| formula | symmetry | system | theory | result |
|---|---|---|---|---|
| La4GeAsS2 | P2/m, monoclinic | neutral point defect V(As), cell size N_atoms = 32 | r²SCAN | avg. 1NN radial relaxation around the defect (+ outward, − inward) 0.041 Å; max. displacement of host atoms 0.041 Å |
| Pb4CdS5 (lead cadmium sulfide) | I4/m, tetragonal | (001)-oriented surface, thickness t = 11.7 Å | HSE06 | calculated direct gap Eg,dir 2.247 eV |
| In2TeS4 | I4/m, tetragonal | - | PET-OMat-S (machine-learned potential) | Hill shear modulus 10.53 GPa; Young's modulus (Voigt–Reuss–Hill average) 25.37 GPa; elastic stiffness constant C11 38.16 GPa; elastic stiffness constant C12 -10.08 GPa; elastic stiffness constant C13 4.66 GPa; elastic stiffness constant C33 67.85 GPa |
| Bi2Sb2Ga2Te9 | - | point defect Sn(Sb) in a sheet, site fraction 1/4 | r²SCAN | calculated widest band gap in the vicinity of the Fermi level 0.673 eV; calculated HOMO-LUMO gap 0.000 eV |